{"formula": "AB-type thermal ALD of Ru on Ru(101̄1) (A = Ru(1,3-butadiene)(PhEt), B = O₃)", "case": "doses: 10 Pa for 2 s then 100 Pa for 10 s, with 5 s purges, PhEt: ethylbenzene", "xc": "a mean-field microkinetic model on rev-vdW-DF2 (worse than guessing on published processes)", "remark": "this model missed its lab check; the precursor already loosens a ligand as it lands; the model has no sink for the precursor's carbon, so any that stays limits growth; saturation is unsure, as dense layers rebuild the surface; no growth of Ru, with solid RuO2 favoured; that may be false, as this functional puts deposition too far uphill", "net Ru GPC at 100 °C [atoms/nm²]": 0.00}